* platinum(IV) selenide, sheet, cell parameters taken from PtS₂: PBE ionization potential 5.3 eV
* SnO, sheet, +0.75% uniaxial strain in its plane, at right angles to a shortest lattice vector: LDA ionization potential 5.6 eV
* ordered AlSe₀.₅S₀.₅, sheet: PBE (remark: doubtful) ionization potential 6.0 eV
* Ga1 In5 Se6, sheet, biaxial strain ε_∥ = -0.75%: r2SCAN (remark: doubtful) ionization potential 6.2 eV
* ScSbSe2Te, sheet, +2% biaxial strain in its plane: PBE (remark: doubtful) ionization potential 6.1 eV
* ordered Hf₀.₆Zr₀.₄S₂, sheet: PBE ionization potential 6.4 eV
* Ge1 Se1 Sn1 Te1, sheet, -0.8% in-plane uniaxial strain perpendicular to the shortest lattice vector: HSE06@PBE (remark: doubtful: the step to a band edge, which was taken from another method's bands, may not hold here) ionization potential 3.9 eV
* Mo1 S2 Te2 W1, sheet, biaxial strain ε_∥ = +1%: vdW-DF-cx ionization potential 5.2 eV